amorphous Al2O3 with 7.2 OH per nm², surface Al atom (bonded to 5 O, and to N of the adsorbate; 1.9 Å below the adsorbate-free surface's top heavy atom) beside intact adsorbed BuNH2, coverage 0.90 per nm² by r²SCAN on r²SCAN+rVV10 geometries (remark: one small patch, and a learned potential made the glass; the surface is metastable, as it has a lower form) -> Bader effective charge of aluminum in the ground state 2.51 e, Al Bader charge (core-hole state, incl. hole charge) 2.93 e